Q: What does rev-vdW-DF2 give for Mo((CH3)3CN)2Cl2 adsorbed on Mo(110) precovered with 5.7 CH3 per nm² (1.75 nm² of surface per periodic cell) (remark: a ligand has nearly left the adsorbed molecule)?
A: The longest Mo-Cl bond length within the adsorbate is 2.96 Å.